Simulation summary

Al₃GaSb₄ [P-43m] by DFT-LDA → bulk modulus K 57 GPa
RbNiInCl6 [P312] by DFT (PBEsol) → bulk modulus K 20 GPa
MgHgPb₂P₄ [I-4] by DFT (PBEsol) → bulk modulus K 55 GPa
Sc₂Pd₄ZnIn [R-3m] by PET-OMAD-S (machine-learned potential) → bulk modulus K 128 GPa